Calculated properties

tetragonal PtVO4 (I41md, tetragonal)
functional: DFT (r2SCAN)
energy separation to the next valence band of the same spin: 0.11 eV

tetragonal Pd4Cu3In (P4/mmm, tetragonal)
functional: DFT (r2SCAN)
N_4d(EF) of Pd in states/(eV·Pd atom): 0.16
N_3d(EF) of Cu in states/(eV·Cu atom): 0.11
N_5s(EF) of In in states/(eV·In atom): 0.064
N_5p(EF) of In in states/(eV·In atom): 0.32

tetragonal ZnZr8N4 (I4/m, tetragonal)
functional: DFT (r2SCAN)
mean imaginary dielectric constant ε₂ due to interband transitions at wavelengths of 800 to 2500 nm: 35

orthorhombic NiPd (Cmcm, orthorhombic)
functional: DFT (r2SCAN)
ratio of absorption cross-section to particle volume for a small sphere suspended in water at wavelengths of 400 to 700 nm: 14 μm²/μm³
ratio of absorption cross-section to particle volume for a small sphere suspended in water at wavelengths of 700 to 1350 nm: 3.4 μm²/μm³

rhombohedral Ca2Mg17 (R-3m, rhombohedral)
functional: DFT (r2SCAN)
avg. Bader charge (Ca): 1.33 e

rhombohedral AlTa3(PO4)6 (R3, rhombohedral)
functional: DFT (r2SCAN)
O 2p orbital occupancy per atom: 5.0
occupied O 2p band centre relative to the VBM: -3.07 eV

orthorhombic LuNiSi3 (Cmmm, orthorhombic)
functional: DFT (r2SCAN)
mean imaginary dielectric constant ε₂ due to interband transitions at wavelengths of 800 to 2500 nm: 21

monoclinic CaMnGe2O6 (C2/c, monoclinic)
functional: r2SCAN+U
O 2p orbital occupancy per atom: 5.1
occupied O 2p band centre relative to the VBM: -4.12 eV

monoclinic La6Sb3AsS2 (C2/m, monoclinic)
functional: r2SCAN+rVV10
shortest La–S bond length: 3.04 Å
shortest La–As bond length: 3.06 Å
shortest La–Sb bond length: 3.19 Å

orthorhombic Sr3Ga2Si (Pnma, orthorhombic)
functional: DFT (r2SCAN)
net spin moment: 0.0 μB/atom

orthorhombic La4GaSn3 (Pmm2, orthorhombic)
functional: DFT (r2SCAN)
ΔEf: -0.9 eV/atom

monoclinic C2H8CdCl3N (P21/c, monoclinic)
functional: r2SCAN+rVV10
energy above the hull (EAH): 62 meV per atom
atomisation energy per atom: 3.54 eV/atom
mass per unit volume: 2.41 g/cc

orthorhombic Mg3Pt2Ag (Cmmm, orthorhombic)
functional: DFT (r2SCAN)
remark: elastically unstable
mass per unit volume: 9.71 g/cc

CsRbGeCl4 (I4mm)
functional: r2SCAN+rVV10
splitting of the top two valence bands: 2.31 eV

rhombohedral La6PtO12 (R-3, rhombohedral)
functional: DFT (r2SCAN)
shortest Pt–O bond length: 1.98 Å
shortest La–O bond length: 2.33 Å

hexagonal Ca6Pd2Si (P-62m, hexagonal)
functional: DFT (r2SCAN)
shortest Ca–Pd bond length: 2.94 Å
shortest Ca–Si bond length: 3.09 Å

hexagonal V3Te4 (P63/m, hexagonal)
functional: r2SCAN+rVV10
net spin moment: 0.0 μB/atom

La4Ag3Ga (P4/mmm)
functional: DFT (r2SCAN)
bulk modulus B0: 54 GPa

Hf3Mn (Immm)
functional: DFT (r2SCAN)
interband contribution to ε2 at 0.5 eV: 27
interband contribution to ε2 at 0.75 eV: 33
interband contribution to ε2 at 1 eV: 32
interband contribution to ε2 at 1.25 eV: 29
interband contribution to ε2 at 1.5 eV: 23
interband contribution to ε2 at 2 eV: 23

Ni2(m-dobdc) (C8H2Ni2O6)
functional: r2SCAN+rVV10
O 2p orbital occupancy per atom: 4.8
occupied O 2p band centre relative to the VBM: -4.52 eV

monoclinic Ra2P2S6 (P21/c, monoclinic)
functional: r2SCAN+rVV10
average volume of radium atoms by Bader partitioning: 30.5 Å^3
average volume of phosphorus atoms by Bader partitioning: 10.6 Å^3
average volume of sulfur atoms by Bader partitioning: 30.1 Å^3

hexagonal Fe(BF4)3 (P63/m, hexagonal)
functional: r2SCAN+U+rVV10
ΔEf: -2.9 eV/atom

tetragonal CoGaWO6 (P42nm, tetragonal)
functional: r2SCAN+U
B/G: 2.00
P-wave velocity VP: 7.30 km s⁻¹
transverse elastic wave velocity vt: 4.00 km s⁻¹
mean sound velocity vm: 4.46 km s⁻¹
Debye characteristic temperature: 617 K
minimum lattice thermal conductivity κ_min: 1.8 W/(m·K)

tetragonal AgBCl4 (P-42c, tetragonal)
functional: r2SCAN+rVV10
hole eff. mass (ab plane): 3.2 m0
effective mass of holes in the c direction: 1.2 m0

La3O2F5 (Pnma)
functional: DFT (r2SCAN)
ΔEf: -4.3 eV/atom

triclinic C13H11N3OS (P-1, triclinic)
functional: r2SCAN+rVV10
mean atomic volume: 10 A^3/atom

tetragonal CaY2ScCo (P4/mmm, tetragonal)
functional: DFT (r2SCAN)
net spin moment: 0.0 μB/atom

Tl2TcClF5 (I4mm)
functional: r2SCAN shifted to the HSE06 gap
direct-transition absorption onset at α = 1 × 10⁴ cm⁻¹: 3.94 eV
calculated optical absorption onset relative to Eg: 0.07 eV
direct-transition absorption onset at α = 10 × 10⁴ cm⁻¹: 5.07 eV
optical absorption coefficient for vertical transitions at a wavelength of 589 nm: 0.00 per μm
photovoltaic efficiency limit of a 0.5 μm film from direct optical transitions: 0.0 %

K3AcPu2O9 (P3m1)
functional: DFT (r2SCAN)
spontaneous magnetization: 0.091 T

tetragonal Rh4Ir (I4/m, tetragonal)
functional: DFT (r2SCAN)
interband contribution to ε2 at 0.5 eV: 124
interband contribution to ε2 at 0.75 eV: 69
interband contribution to ε2 at 1 eV: 57
interband contribution to ε2 at 1.25 eV: 54
interband contribution to ε2 at 1.5 eV: 49
interband contribution to ε2 at 2 eV: 34

rhombohedral CaRuO3 (R-3, rhombohedral)
functional: r2SCAN shifted to the HSE06 gap
RI (long-wavelength limit): 2.37
electronic dielectric constant: 5.63
refractive index at a wavelength of 589 nm: 2.70
static electronic birefringence: 0.248
optical anisotropy Δn (589 nm): 0.280
direct-transition absorption onset at α = 1 × 10⁴ cm⁻¹: 2.18 eV

Fe2NiRh (Pmmm)
functional: DFT (r2SCAN)
ΔEf: -0.1 eV/atom